{"formula": "rhombohedral ordered Na0.5K0.5H", "sg": "R3m", "xc": "r²SCAN", "average volume per atom [Å3/atom]": 18.2}
{"formula": "cubic NiSi2", "sg": "Fm-3m", "case": "-0.75% biaxial strain in the (110) plane", "xc": "GFN1-xTB (tight binding)", "strain energy [meV per atom]": 0.452, "average in-plane stress (tensile positive) [GPa]": -0.606}
{"formula": "cubic Tl2CdZnF6", "sg": "Fm-3m", "xc": "GGA-PBEsol", "calculated minimum vertical band gap [eV]": 3.900}
{"formula": "stannite Cu2MnSnSe4", "sg": "I-42m", "xc": "r2SCAN+rVV10", "magnetization M [μB/atom]": 0.62}